| Crystal | Symmetry | System | Functional | Remark | Result |
|---|---|---|---|---|---|
| SiOₓ glass (x = 1.75, simulated as Si40O70) | - | reaction Si-O + HBr → Si-Br + H-O of one molecule with one Si-O bond, attack on Si bonded to 4 O, cleaving one typical 1.63 Å bond to O that bridges 2 Si at 137° | r²SCAN+rVV10 | not checked against measurements; the glass is a bond-switching model | energy of the molecule beside the bond before it reacts (relative to the free gas and the empty glass) -0.16 eV |
| HCO adsorbed on Ru(0001) precovered with 1.3 hfac per nm² | - | 1.59 nm² cell, hfac: hexafluoroacetylacetonate | rev-vdW-DF2 | - | net Bader charge on the adsorbate -0.37 e; work function change on adsorption -0.08 eV; highest harmonic wavenumber of the adsorbate 2851 cm-1 |
| gallium-doped ZrO2 in the polar Pca2_1 phase, Ga on 12.5% of cation sites with compensating V_O on 3.12% of O sites | - | (001) film with εxx = εyy = 0% in the film plane, one Zr28Ga4O62 SQS supercell, all polar units switched together via the tetragonal phase | r²SCAN+rVV10 | not checked against measurements; the polar phase is strongly distorted; the tetragonal structure is distorted; the reversed state isn't stable | barrier to reach the tetragonal phase 1.1 meV per formula unit |
| scission of the Si-N bond of Si(NHSiH3)(OH)2-NHSiH3 (a Si3N4 model cluster) by HF2⁻ in aqueous solution | - | 3 extra explicit H2O, [etchant] = 1 M, associative pathway | r²SCAN-D4/SMD//B3LYP-D4 | this method missed its lab check; the change with temperature is unreliable; ωB97M-V's Si-N barriers are far below those from measured etch rates | log10 of the Eyring rate per bond in s⁻¹ (80 °C, 1 mol/L of etchant) 4.5 |
| the reaction Al(N(CH3)2)2(EtCp)* → Al(N(CH3)2)2* + (EtCp)* on Al-terminated RuAl(100) | - | - | harmonic transition-state theory on rev-vdW-DF2 | this method missed its lab check on barriers; an adsorbate's ring lies on the surface, and has nearly left its metal | log10 of the forward rate constant in s⁻¹ (200 °C) 8.4; log10 of the forward rate constant in s⁻¹ (300 °C) 9.4; log10 of the forward rate constant in s⁻¹ (400 °C) 10.1 |
| β-Ga2O3 | C2/m | silver at the gallium position, charge +1, spin 1/2, on the Ga site with 6 O at a mean 2.00 Å, about C1 symmetry, nucleus: O with 2 Ga at 1.87 to 2.00 Å and 1 Ag at 2.00 Å, 3.23 Å from the atom with the most spin | PBEsol on HSE06 geometries | the sign means little, as η is near 1 | quadrupole coupling eQVzz/h of ¹⁷O 7.91 MHz |
| MgCl2 (10-14) | - | ligand transfer Cl* + Hdmae → dmae* + HCl (dmae = 2-dimethylaminoethoxide), which hands dmae to a top Mg atom (originally bonded to 5 Cl), 1.56 nm^2 surface supercell | r²SCAN+rVV10 | this method missed its lab check on barriers; a lower path may exist | activation barrier (from the adsorbed state) 1.33 eV; transition-state energy (relative to the separated reactants) -0.19 eV; reverse barrier (from the adsorbed products) 0.52 eV |
| uncovered (110) face of tantalum | - | F atom (bonded to 3 Ta of the surface; one of 4 alike) of reacted hexafluorobutadiene (split into 4 × F (on Ta) and C4F2 (on Ta)), adsorbate coverage of 0.81 per nm² | r²SCAN on r²SCAN+rVV10 geometries | other products may be lower | Bader charge of F (ground state) -0.78 e; Bader charge of F (with the core hole, counting its charge) -0.09 e; adsorbate's gain of Bader electrons with the core hole (which overstates the charge transfer) 0.37; range of the initial-state F 1s shifts over the like atoms (highest less lowest) 0.07 eV |
| gaseous Se(NH2)(NHtBu) | - | name: amido(tert-butylamido)selenium | binary-encounter-Bethe (BEB) theory on G0W0 levels//ωB97X-D3(BJ) | not checked against measurements | total electron-impact ionization cross section at 10 eV 0.480 Å²; total electron-impact ionization cross section at 12 eV 1.43 Å²; total electron-impact ionization cross section at 15 eV 3.72 Å²; total electron-impact ionization cross section at 20 eV 8.49 Å²; total electron-impact ionization cross section at 30 eV 15.3 Å²; total electron-impact ionization cross section at 50 eV 20.6 Å² |
| bare (110) surface of rutile SnO2 | - | ligand transfer O* + Htfac → O-H* + tfac* (tfac = trifluoroacetylacetonate), which hands tfac to a top Sn atom (originally bonded to 5 O), 1.29 nm^2 surface supercell | RPBE//r²SCAN+rVV10 | not checked against measurements; sensitive to the slab's thickness | adsorption energy before reaction (negative if bound) 0.11 eV; reaction energy (from the separated reactants to the product) -0.95 eV |
| (100)-oriented Si0.5Ge0.5 with a 2×1 surface whose dimer atoms each carry one Cl | - | etch step (*Si)2SiCl2 + HCl(g) → (*Si)SiCl3 + *SiH (HCl breaking the Si-Si back bond; once the site has reacted with 1 HCl), central Si, starting bonds to Cl/Cl/Si/Si = 2.06/2.07/2.36/2.38 Å, dissociation of the 2.38 Å bond, 1.22 nm² per cell | transition-state theory on HSE06-D3(BJ)//r²SCAN+rVV10 with a ωB97M-V cluster correction | r2SCAN+rVV10 missed its lab check on barriers; includes the strain of a crowded layer; one random arrangement of the alloy; other bonds change too | log10 of the rate of crossing the barrier in s⁻¹ (from the gas at 1 Torr, per free site, 25 °C) -28.7; log10 of the rate of crossing the barrier in s⁻¹ (from the gas at 1 Torr, per free site, 250 °C) -15.4; log10 of the rate of crossing the barrier in s⁻¹ (from the gas at 1 Torr, per free site, 600 °C) -8.1; log10 of the rate constant of crossing the barrier in s⁻¹ (from the adsorbed state, 25 °C) -23.1; log10 of the rate constant of crossing the barrier in s⁻¹ (from the adsorbed state, 250 °C) -8.9 |
| interstitial W in p-OSG (SiCOH), CH3/Si = 2/3 | - | net charge +2, mean of per-cell minimum-energy sites | r2SCAN meta-GGA | the glass is a bond-switching model | Bader charge of W 1.99 e; net spin moment 1.3 μB |
| alpha-Al2O3 | R-3c | Ca on Al's site next to a vacancy of Al, charge -2, atom: Al with 6 O at 1.82 to 2.35 Å, 3.7 Å from the defect | HSE06 ΔSCF on r²SCAN geometries | such values missed their lab check, which had only other elements | core-level Al 2p binding-energy shift (relative to the perfect crystal) 0.11 eV |
| Al3Ru2 | I4/mmm | indium at the ruthenium position | RPBE on r²SCAN geometries | not checked against measurements | solution energy (against bulk In and bulk Ru) 2.58 eV |
| chlorine substituting for oxygen in amorphous indium zinc oxide with In:Zn = 5:1 | - | O site, originally CN = 3 with r(O–In) = 2.04, 2.11, 2.15 Å | HISS | a learned potential made the glass; not checked against measurements; one site in one model | Fermi level, counted upwards from the conduction band minimum, at which the ion takes two electrons and parts into a neutral O vacancy and a distant ion (charge +1) 0.66 eV |
| V_O + 2 H near the a-La2O3/a-SiO2 interface | - | z = 0.5 Å into amorphous La2O3, with z = 0 at interface 1 | HSE06 hybrid DFT | one site in one model; the passivant doesn't stay bonded at the defect; includes a wider rearrangement of the stack; an unsure charge correction; this method missed its lab check | transition level above valence band of amorphous La2O3 (+4/+2) 2.43 eV |
| clean Rh(111) single-crystal surface | - | ordered monolayer of the carboxylic acid C9H18O2 (R-COOH → RCOO* + ½ H2, R = octyl), 5.36 molecules/nm², 1 per cell | rev-vdW-DF2 | this kind of calculation missed its lab check; such tilts were far too large | tilt of the tails from the surface normal 7 degrees |
| diamond cubic Si | Fd-3m | S on Si's site next to interstitial Ni, charge +1, spin 1/2, about C1 symmetry, nucleus: Si with 1 S at 2.32 Å and 3 Si at 2.34 to 2.37 Å, 4.21 Å from the atom with the most spin | r²SCAN on HSE06 geometries | the isotropic part lacks core polarization | isotropic ²⁹Si hyperfine coupling a -12.5 MHz; axial ²⁹Si hyperfine coupling b (A∥ = a + 2b) -6.19 MHz |
| Mo2C | Pbcn | vacancy-mediated magnesium diffusion, substituting for Mo, with an Mo vacancy partner, cell setting a < c < b, rich conditions bounded by the elemental phases or by spontaneous vacancy formation, other compounds neglected | optB86b-vdW on r²SCAN geometries | the same calculation in r2SCAN missed its lab check; diffusion in real samples may be far faster | activation energy of diffusion with equilibrium vacancies (Mo-rich) 5.37 eV; activation energy of diffusion with equilibrium vacancies (C-rich) 5.09 eV |
| migration of atomic boron out toward the Al-terminated (001) face of θ-phase CuAl2 | - | 1.4 at./nm² of B, subsurface-to-surface migration between the most stable sites, starting depth up to 2.15 Å | rev-vdW-DF2 | not checked against measurements; the highest saddle may be that of a move along the surface; not the effective barrier, as the route passes a lower minimum that would trap the atom | energy of the saddle point relative to the starting site (without zero-point energy) 0.57 eV |
| V_Ga near the interface of SiO2 on polar Al0.25Ga0.75N surfaces | - | 0.8 Å into the Al0.25Ga0.75N from interface 1, the metal face, (0001), of Al0.25Ga0.75N against SiO2, at a site bonded to 3 N + 1 O | TASK | one site in one model; includes a wider rearrangement of the stack; the same calculation in HSE06 missed its lab check | transition level above valence band of Al0.25Ga0.75N (+2/+1) 1.41 eV; transition level above valence band of Al0.25Ga0.75N (+1/-2) 1.49 eV |
| amorphous SiO2 capped with amorphous ZrO2 | - | Zr atom (bonded to 1 H at 1.81 Å and 5 O at 2.06 to 2.31 Å; bonded to the added H; 1.0 Å into the amorphous ZrO2 from the interface) at interstitial H (charge -1; 0.4 Å into the amorphous SiO2 from the interface) in a stack | r²SCAN ΔSCF on HSE06 geometries | atoms' shifts narrowly missed their lab check; one small model of the interface; includes a wider rearrangement of the stack | core-level Zr 3d binding-energy shift (relative to the same atom without the defect) -0.51 eV |
| amorphous oxide of Ga and Zn in the atomic ratio 1:5 | - | O atom (bonded to 1 Ga and 2 Zn; 2.79 Å from the defect) at an O vacancy holding one H (charge -1; as H on metal; the missing O was bonded to 4 Zn; nearest metals Zn at 1.6 Å, Zn at 1.8 Å, Zn at 1.8 Å, Zn at 2.5 Å and Zn at 3.4 Å) | r2SCAN meta-GGA | such values missed their lab check; a learned potential made the glass; metals trap two of the electrons, and in HSE06 such forms are almost never as stable as charge +1 | quadrupole coupling C_Q of ¹⁷O 4.78 MHz; field-gradient asymmetry η 0.74 |
| the aqueous conversion of [Ce(C2H5O7P2)(H2O)6] (dodecahedral, doublet, ligand bound by 2 phosphoryl O, protonated at alcohol O and phosphoryl O) to [Ce(C2H5O7P2)(H2O)7] (capped square antiprismatic, doublet, ligand bound by 2 phosphoryl O, protonated at alcohol O and phosphoryl O) | - | balanced by liquid water; ligand, in any protonation state: 1-hydroxyethane-1,1-diphosphonate | ωB97M-V/SMD//B3LYP-D4 with no outer waters | not checked against measurements | standard Gibbs energy change at 25 °C 15.7 kJ/mol |